Crystal  Symmetry  System  Method  Remark  Result
single Pt atom adsorbed on Cu(110) at a biaxial strain of −1.5%  -  -  transition-state theory on RPBE with r2SCAN+rVV10's prefactor  not checked against measurements; the prefactor is assumed, and may be tenfold off  single-path rate of place exchange between adatom and surface atom at 25 °C 2.4e+08 s⁻¹; single-path rate of place exchange between adatom and surface atom at 100 °C 1.5e+09 s⁻¹; single-path rate of place exchange between adatom and surface atom at 250 °C 1.1e+10 s⁻¹; single-path rate of place exchange between adatom and surface atom at 400 °C 3.6e+10 s⁻¹
gold  Fm3̄m  titanium diffusion via vacancies, substitutional on the Au site, paired with V_Au  RPBE on r2SCAN geometries  the same calculation in r2SCAN missed its lab check on differences between solutes; sensitive to the numerical settings; a moment differs between the k-meshes  diffusion activation energy at the equilibrium vacancy concentration 1.34 eV; activation energy for diffusion with a frozen-in vacancy concentration 1.05 eV
dissociation of adsorbed CH₃OH into adsorbed CH₃O and H on Rh(111) with 1.9 preadsorbed Cp ligands per nm²  -  cell cross-section 1.57 nm^2  r2SCAN+rVV10//rev-vdW-DF2  not checked against measurements; the slab's lower magnetic state isn't used  ΔEr (each adsorbed species calculated separately) -0.30 eV
Pca2_1 Hf₀.₅Zr₀.₅O₂ (111) slab in vacuum (10 cation layers)  -  c-axis polarization, plane-by-plane Hf/Zr alternation, 1 extra F⁻ on the + surface and as many F in place of O on the − surface per 45 Å² cell  r2SCAN+rVV10  not checked against measurements  mean Bader charge of the cations in cation layer 1 from the face the polarization points toward 2.66 e; mean Bader charge of the cations in cation layer 2 from the face the polarization points toward 2.67 e; mean Bader charge of the cations in cation layer 3 from the face the polarization points toward 2.67 e; mean Bader charge of the cations in cation layer 4 from the face the polarization points toward 2.67 e; mean Bader charge of the cations in cation layer 5 from the face the polarization points toward 2.67 e; mean Bader charge of the cations in cation layer 6 from the face the polarization points toward 2.67 e
Aurivillius-phase SrBi2Ta2O9  Cmc21  Al on Ta's site  r²SCAN  -  Bader charge on Al for defect charge state q = 0 2.60 e; Bader charge on Al for defect charge state q = -2 2.61 e
gaseous AlCl2(AsH3)  -  name: (arsine)dichloroaluminium  binary-encounter-Bethe (BEB) theory on G0W0 levels//ωB97X-D3(BJ)  not checked against measurements  total electron-impact ionization cross section Q_ion(50 eV) 15.5 Å²; total electron-impact ionization cross section Q_ion(70 eV) 15.6 Å²; total electron-impact ionization cross section Q_ion(100 eV) 14.5 Å²; total electron-impact ionization cross section Q_ion(200 eV) 10.7 Å²; total electron-impact ionization cross section Q_ion(500 eV) 5.96 Å²; total electron-impact ionization cross section Q_ion(1000 eV) 3.53 Å²
4H-silicon carbide  -  complex formed by a sulfur substitutional on carbon and a sulfur substitutional on carbon, 4H polytype, charge +1, spin 1/2, on the hexagonal site of C and the quasi-cubic site of C, about Cs symmetry, nucleus: C with 4 Si at 1.84 to 1.89 Å, 1.84 Å from the atom with the most spin  PBEsol on HSE06 geometries  -  A_iso(¹³C) 34.1 MHz; ¹³C anisotropic hyperfine parameter b (A∥ = a + 2b) 1.18 MHz; Voronoi atomic spin population ρ 0.029 electrons
hydroxylated (001) surface of monoclinic HfO₂ with 7.6 bridging OH groups per nm²  -  band of the bend of OH bonded to two Hf (mixed with the antisymmetric Hf-O stretch of O bonded to three Hf; the 4th highest in wavenumber of 4 such; one mode per cell) at the reacting site after the step O-H* + O-HfCl3* → (O)2HfCl2* + HCl (earlier: HfCl4 binds at O-H and loses Cl as HCl; one surface proton had also moved), supercell cross-section 1.1 nm²  PBEsol  not checked against measurements; the product may have lower forms  infrared band strength per cell for out-of-plane polarisation 1.7 km/mol
Ga atom occupying an W site in amorphous Ni₅₅W₄₅  -  site-averaged  PBEsol on r2SCAN geometries  not checked against measurements; a learned potential made the glass; only 1 site gave a value; sites were chosen for an easy hop of the host's atom  vacancy binding energy, Eb, with a neighbouring W vacancy (positive if attractive) -0.01 eV
gas-phase dissociation ZrCl3(dmae) → ZrCl3 + dmae  -  dmae: 2-dimethylaminoethoxo  r2SCAN-D4//ωB97X-D3(BJ)  not checked against measurements  bond strength (BDE, 0 K) 5.21 eV
β-Si₃N₄(0001) with surface densities of 6.0 NH₂/nm² and 6.0 NH/nm²  -  etch step (*N)2Si(OH)2 + H2O(g) + NH3(g) → (*N)Si(OH)3 + *NH + NH3(g) (H2O breaking the Si-N back bond, with NH3 as the proton's relay; once the site has reacted with 1 H2O; the site also has a dative bond to *NH2), 1.50 nm^2 surface supercell  r2SCAN+rVV10  other bonds change too; the saddle covers only a later part of the step  difference in zero-point energy between the transition state and the adsorbed state (TS minus adsorbed) -0.06 eV; difference in zero-point vibrational energy between the transition state and the separated reactants 0.13 eV
shorted FeCAP made of (001)-oriented Pca21 Hf₀.₅Zr₀.₅O₂ and W(110) electrodes  -  bcc tungsten constrained to the film's in-plane cell, ordered alloy 8 cationic layers thick, one domain, sharp interfaces, 1/2 surplus fluorine per outer-layer cation on the top-electrode side, polarization defined against cubic fluorite and pointing to that side  TASK on r2SCAN+rVV10 geometries  not checked against measurements  change in the top electron barrier on going from the stoichiometric to the off-stoichiometric interface 0.16 eV
a 2-atom Pt cluster on Si(111), with one CH3 on each top Si atom  -  -  r2SCAN+rVV10  this method missed its lab check; reactions weren't searched for, so a lower one may exist  energy of a surface-bond-breaking form relative to the ground-state intact form -4.51 eV
hexagonal lanthana  -  zinc substitutional on lanthanum, charge -2, spin 1/2, about Cs symmetry, nucleus: O with 5 La at 2.38 to 2.90 Å, 3.13 Å from the atom with the most spin, mean of 3 alike  HSE06  this charge is never the stable one  l = 1 component of the spin population in the atom's PAW sphere 0.018 electrons
β-ZrF₄(100) with one ZrF₄ adunit  -  ligand transfer F* + AlCl(CH3)2 → Cl* + AlF(CH3)2, which hands Cl to the added Zr atom (originally bonded to 6 F; already with 2 Cl in place of as many F), 1.54 nm^2 surface supercell  RPBE//r2SCAN+rVV10  not checked against measurements  initial-state adsorption energy E_ads (negative values indicate binding) -0.42 eV; reaction energy ΔE = E(separated products) − E(separated reactants) 0.19 eV; ΔE from separated reactants to adsorbed products, prior to desorption -0.08 eV; desorption energy of the gaseous reaction product 0.27 eV; ΔE_rxn (separated reactants → separated products, lowest-energy surface configuration found) 0.10 eV
ordered Sc₀.₁₂₅Al₀.₈₇₅N  Cm  chlorine substitutional on nitrogen, atomically ordered alloy, substitution at the 2a Wyckoff site, 4 neighbouring Al atoms, average site–Al distance 1.94 Å  HSE06  not converged with the cell's size; the host's gap may be too narrow  (0/−) charge transition level below the CBM 0.12 eV